Calculated properties

YF$_{3}$ bulk phase in Pnma, etch reaction YF3(s) + 2 Hhfac(g) → YF(hfac)2(g) + 2 HF(g)
functional: r2SCAN+rVV10
overall reaction energy, normalised to the number of atoms removed: 3.42 eV

BPSG oxide with atomic ratios B/Si = 3/14 and P/Si = 2/14 (simulation cell Si$_{28}$B$_{6}$P$_{4}$O$_{75}$), reaction P-O + H2O → P-OH + H-O of one molecule with one P-O bond, single representative site, bond length 1.56 Å, bond angle 151° at the leaving O, nearest neighbors 4 O for the attacked P and 1 P and 1 Si for the leaving O
functional: r2SCAN+rVV10
remark: barely checked against measurements; the glass is a bond-switching model; other bonds change too; probably about 0.2 eV too low, to judge by coupled cluster on molecules; the highest of 2 saddles; the H passes by way of another atom; a higher saddle may lie on the way
energy of the activated complex relative to the free gas and the bare glass: 1.19 eV

Si(001)-(2×1) with H on the surrounding sites and one Ga atom in the nearest non-bonded equivalent top-layer site, reaction Ge2H6(g) → GeH3* + GeH3* (dissociative adsorption) at the two atoms of one dimer (bare Si and bare Si), no H bonded to Ga, surface unit cell of 2.36 nm²
functional: r2SCAN+rVV10
length of the shorter of the two newly formed Ge–Si bonds in the product: 2.37 Å
newly formed Ge-Si bond length in the product (longer of two): 2.37 Å

bare RuAl(110), Si atom (bonded to 4 C) of intact adsorbed SiMe4, coverage 1.00 per nm²
functional: r2SCAN+rVV10
smallest bond length d(Si–C): 1.87 Å
maximum Si–C bond length: 1.88 Å
vertical offset Δz from the highest non-H atom of the pre-adsorption surface: 4.0 Å

amorphous In-Ga-Zn oxide (In:Ga:Zn = 1:4:1), O atom (bonded to 1 In, 1 Ga and 1 Zn; 3.52 Å from the defect) at an O vacancy holding one H (charge -1; as H on metal; the missing O was bonded to 3 Ga; nearest metals Ga at 1.8 Å, Ga at 2.2 Å, Ga at 2.4 Å, Ga at 2.8 Å and Zn at 3.2 Å)
functional: LAK on r2SCAN geometries
remark: such values missed their lab check; a learned potential made the glass; it may ionize in a larger cell; metals trap two of the electrons, and in HSE06 such forms are almost never as stable as charge +1
C_Q(¹⁷O): 4.76 MHz

gaseous Pd(OAc), name: (acetato)palladium
functional: ωB97M-V without VV10//ωB97X-D3(BJ)
remark: not checked against measurements
static isotropic electronic polarizability α$_{iso}$: 8.45 Å^3

amorphous Si$_{3}$N$_{4}$ surface with 4.3 NH$_{2}$ nm⁻² and 4.3 NH nm⁻², reaction N-H* + Mo(NtBu)2(NMe2)2 → N-Mo(NtBu)2(NMe2)* + HNMe2 (Mo(NtBu)2(NMe2)2 = bis(tert-butylimido)bis(dimethylamido)molybdenum) at a full inhibitor layer of butanal (bound by butanal → C4H8O*; 0.9 per nm²), 10 Pa gas pressure, 1.16 nm² cell
functional: transition-state theory on rev-vdW-DF2//r2SCAN+rVV10
remark: not checked against measurements; crowded by its periodic images; its edge-sharing tetrahedra may be unusually reactive; one patch of a glass that a learned potential made; the slab has a lower form; with estimated vibrations
Arrhenius activation energy for reaction from the adsorbed state (250 °C): 0.77 eV
log10 k$_{fwd}$ (k$_{fwd}$ in s⁻¹, adsorbed reactant) at 250 °C: 3.9

NiAl in Pm$\bar{3}$m, no. 221, uniaxial tension along [111] superimposed on a constant hydrostatic tensile stress of 2 GPa, other stress components relaxed, stress and strain relative to the hydrostatic state
functional: DFT-r2SCAN
remark: past the first instability in r2SCAN
transverse strain perpendicular to the loading direction and to [1$\bar{1}$0] at 27.5% tensile strain: -5.1 %
transverse strain perpendicular to the loading direction and to [1$\bar{1}$0] at 30% tensile strain: -5.6 %

CH$_{3}$C(CH)CHC(CH)CH$_{3}$(ads) on Ru(10$\bar{1}$5)
functional: rev-vdW-DF2
Bader charge on the adsorbate (net): -0.72 e
adsorbate-induced work function change, one adsorbate per 1.35 nm²: -0.53 eV
ω$_{max}$ of the adsorbate (harmonic): 3032 cm⁻¹

Ta(CH3)2NCl2 adsorbed on N-terminated ε-TaN(10-11)
functional: rev-vdW-DF2
remark: some starts fell apart, so it may be short-lived
Bader charge on the adsorbate (net): -1.39 e
adsorbate-induced work function change, one adsorbate per 1.12 nm²: 0.59 eV
ω$_{max}$ of the adsorbate (harmonic): 3006 cm⁻¹

short-circuited Mo(110)/Pca2_1-Hf$_{0.5}$Zr$_{0.5}$O$_{2}$(001)/Mo(110) heterostructure, 8-cation-plane ordered alloy film, ε$_{biaxial}$ = +2%, Mo (bcc) strained to match, abrupt contacts, single-domain state, P vs. cubic fluorite
functional: RPBE on r2SCAN+rVV10 geometries
remark: not checked against measurements
through-thickness electric field in the film (positive along P, negative against it): -0.5 MV/cm

OsAl in Pm$\bar{3}$m, no. 221, F in an interstitial position (F$_{i}$), most stable position, F coordination: 2 Al + 2 Os, F source: F$_{2}$(g)
functional: PBEsol on rescaled r2SCAN geometries
remark: not checked against measurements
energy of solution ΔE$_{sol}$ (ZPE not included): 1.42 eV
heat of solution with the ZPE correction calculated in r2SCAN: 1.45 eV

O$_{2}$ interstitial in amorphous InGaZnO$_{4}$, cavity-adjacent site, triplet η¹-O$_{2}$ when q = 0, terminal O not metal-coordinated, bound O at r(Zn–O) = 2.46 Å, E$_{C}$ − E$_{F}$ = 0, relative to O$_{2}$(g)
functional: DFT-r2SCAN
remark: a learned potential made the glass; not checked against measurements, and a related check on crystals missed; without dispersion; one site in one model
energy of formation for charge state 0: 0.79 eV
energy of formation for charge state -1: -0.16 eV
energy of formation for charge state -2: -0.26 eV

Ti(CH$_{3}$)I$_{3}$ on the Al-terminated (110) surface of Al$_{3}$Ti
functional: rev-vdW-DF2
minimum adsorbate–surface Ti–Al distance: 2.78 Å
shortest bond between an Ti atom of the adsorbate and an Ti atom of the surface: 2.79 Å
minimum adsorbate–surface C–Al distance: 2.12 Å
minimum adsorbate–surface I–Al distance: 2.72 Å
Ti-C bond length of the adsorbed species: 2.37 Å
longest C-H bond length in the adsorbate: 1.12 Å

Mo(110), with half a layer of O in threefold hollows (2×1), C atom (bonded to H, 2 C and Zr; one of 5 alike) of intact adsorbed ZrCp(NMe2)3, coverage 0.89 per nm²
functional: PBEsol ΔSCF on r2SCAN+rVV10 geometries
remark: its lab check passed, but had no case like this; at best metastable, as a reacted form is lower; a charge-transfer final state, so the main line may lie higher
carbon 1s electron binding energy below the Fermi level after calibration against a single experimental peak: 284.92 eV

Nb2C in Pnma, r2SCAN structure, axes b < c < a
functional: DFT-r2SCAN
ρ₀λ product along a (constant mean free path approximation): 43.8 ×10⁻¹⁶ Ω m²
(ρ₀λ)_b, constant mean free path: 43.6 ×10⁻¹⁶ Ω m²
product of bulk resistivity and electron mean free path for current along c, with constant mean free path: 31.2 ×10⁻¹⁶ Ω m²
ratio λ/⟨σ⟩ of mean free path to direction-averaged conductivity (constant λ): 38.5 ×10⁻¹⁶ Ω m²

gaseous GaMe2(OPh), name: dimethyl(phenoxo)gallium
functional: binary-encounter-Bethe (BEB) theory on Hartree-Fock orbitals with an ωB97M-V threshold
remark: not checked against measurements
peak electron-impact total ionization cross section (TICS): 22.5 Å²
electron impact energy at maximum σ$_{ion}$: 76 eV

(001) silicon with a SiO$_{2}$ overlayer, Si dangling bond (backed by three Si, a model of the Pb1 centre) with added H near the interface, 0.7 angstroms inside the silicon from interface 2
functional: DFT-r2SCAN
remark: one site in one model; shallow levels aren't counted; a lower structure may be missing
equilibrium charge state for any Fermi level position in the Si gap: 0.00 e

methyl-functionalized amorphous SiO$_{2}$ (model of SiOCH) with 2.8 Si-CH$_{3}$/nm² and 1.4 OH/nm², reaction O-H* + RuCpEt(CO)2 → O-RuEt(CO)2* + CpH (RuCpEt(CO)2 = dicarbonyl(cyclopentadienyl)(ethyl)ruthenium) at a full inhibitor layer of (dimethylamino)trimethylsilane (bound by SiMe3(NMe2) + H* → SiC3H9* + C2H7N; 0.7 per nm²), 10 Pa gas pressure, 1.45 nm² cell
functional: transition-state theory on r2SCAN+rVV10
remark: not checked against measurements; one patch of a glass that a learned potential made; the slab may have a lower form; with estimated vibrations
log10[k$_{des}$(product) (s⁻¹)] at 250 °C: 9.4
log10 of the reaction probability per surface collision at 250 °C: -16.2

bare Co(0001), N atom (in C6H18N3Si; bonded to 2 C and Si) of reacted SiH(NMe2)3 (split into C6H18N3Si (on Co) and H (on Co)), coverage 1.19 per nm²
functional: PBEsol ΔSCF on r2SCAN+rVV10 geometries
remark: not checked against measurements; other products may be lower; the hole is probably overscreened in this small cell
N 1s core-level shift (CLS) referenced to N with 2 C and one Si as bonded neighbors in the free SiH(NMe2)3 molecule, corrected by adding the work function of the adsorbate-free surface: -0.26 eV

amorphous WO$_{3}$ with 4.1 OH/nm² (model of the native oxide on W), reaction Ru(cymene)(chd) → Ru(cymene)* + chd (Ru(cymene)(chd) = (1,3-cyclohexadiene)(p-cymene)ruthenium), slab cell with a surface area of 1.46 nm²
functional: rev-vdW-DF2//r2SCAN+rVV10
remark: r2SCAN+rVV10 missed its lab check on barriers; a lower path may exist; an electron probably moves on adsorption; from a constrained structure, not a true saddle; one patch of a glass that a learned potential made; the adsorbed molecule is an ion
activation energy E$_{a}$ referenced to the adsorbed state: 1.92 eV

gas-phase dissociative electron attachment e⁻ + Hf(OEt)4 → Hf(OEt)3 + OEt⁻
functional: PBE0-D3(BJ)//ωB97X-D3(BJ)
remark: not checked against measurements
0 K thermochemical threshold energy: 3.40 eV

Si(100)-(2×1) with one Si–OH and one Si–H on every dimer (same-side OH ordering along the row), reaction O-H* + SiCl4 → O-SiCl3* + HCl (first ligand exchange), lateral cell size 1.18 nm²
functional: HSE06-D3(BJ)//r2SCAN+rVV10 with a CCSD(T) cluster correction
remark: not checked against measurements
adsorption energy prior to reaction (negative values indicate binding): -0.41 eV
reaction energy with reactants and products at infinite separation: -0.74 eV
reaction energy ΔE from non-interacting reactants to adsorbed products, desorption not included: -0.91 eV
desorption energy of the gas-phase product: 0.16 eV

initially bare Cu(100), after adsorbing 3.9 Br per nm², reaction 1/2 Br2(g) → Br(surface), 1.01 nm² cell
functional: RPBE//r2SCAN+rVV10
remark: r2SCAN+rVV10 missed its lab check
mean ΔE$_{rxn}$ from zero up to this coverage: -1.55 eV
mean ΔE$_{rxn}$ from 1.0 nm⁻² up to this coverage: -1.56 eV

Al-doped tetragonal (P42/nmc) HfO$_{2}$ with Al on 6.25% of cation sites and compensating vacancies on 1.56% of O sites, film constrained in plane to the (111) net of the polar phase, biaxially strained by -2%, own lowest-energy orientation, alloy modeled by one Hf$_{30}$Al$_{2}$O$_{63}$ SQS
functional: r2SCAN+rVV10
remark: not checked against measurements; the tetragonal cell is distorted, and is tetragonal only on average
tr(ε$_{∞}$)/3: 4.61

electron-impact cracking of AsO$_{2}$Br gas to AsO$_{2}$⁺ + Br + 2e⁻
functional: r2SCAN-D4//ωB97X-D3(BJ)
remark: not checked against measurements
0 K thermochemical threshold energy: 12.96 eV

bare CoSi2(111), ending in a Si-Co-Si trilayer, surface Si atom (bonded to 3 Co and 3 Si, and to Cl of the adsorbate; 0.2 Å below the adsorbate-free surface's top heavy atom) beside reacted ClF3 (split into Cl (on Si) and 3 × F (on Si)), coverage 0.91 per nm²
functional: PBEsol ΔSCF on r2SCAN+rVV10 geometries
remark: its lab check passed, but had no case like this; other products may be lower
silicon 2p3/2 electron binding energy below the Fermi level after calibration against a single experimental peak: 100.20 eV
Si 2p3/2 CLS relative to the substrate component: 0.62 eV

tetragonal P42/nmc ZrO$_{2}$ co-doped with Sc on 3.12% of cation sites and F on 1.56% of anion sites, zero stress, one Zr$_{31}$ScO$_{63}$F special quasirandom structure (SQS)
functional: r2SCAN+rVV10
remark: not checked against measurements
arithmetic mean of the Voigt and Reuss bulk moduli: 191 GPa
VRH shear modulus: 75 GPa

α-Al$_{2}$O$_{3}$, Al-site Fe (FeAl), charge +1, spin 1, about C1 symmetry, nucleus: O with 1 Fe at 1.87 Å and 3 Al at 1.88 to 2.03 Å, 1.87 Å from the atom with the most spin, the lower in isotropic coupling's size of 2 such
functional: DD-PBE0 on HSE06 geometries
¹⁷O A$_{iso}$: -0.01 MHz
¹⁷O dipolar hyperfine coupling T (A∥ = a$_{iso}$ + 2T): 5.10 MHz
¹⁷O quadrupole coupling constant: -5.22 MHz
net unpaired spin inside the atomic Voronoi polyhedron: -0.010 electrons

clean m-HfO$_{2}$(001), C atom (in C2H5O; bonded to 2 H, O and C) of reacted EtOH (split into C2H5O (on Hf) and H (on O)), at a coverage of 0.95/nm²
functional: r2SCAN ΔSCF on r2SCAN+rVV10 geometries
remark: its lab check passed, but had no case like this; the surface is metastable, as it has a lower form; other products may be lower
C 1s XPS binding energy referred to the vacuum level of the surface before adsorption and calibrated to a single measured peak: 291.79 eV

Sn cluster with 3 atoms on W(110), most favorable adsorption geometry found, cluster unreacted with the surface
functional: r2SCAN+rVV10
remark: this method missed its lab check
average adatom–adatom binding energy per atom of the cluster, isolated-adatom reference (positive = attractive): 0.14 eV
energy cost of splitting off one atom as an isolated adatom: 0.18 eV
cohesive energy per atom of the adsorbed cluster, including its bonding to the surface, vs. free atoms (positive = bound): 4.83 eV

gaseous TiCp2Cl⁺, cation of: chlorobis(cyclopentadienyl)titanium
functional: ωB97M-V//ωB97X-D3(BJ)
spin multiplicity of the ground state: 1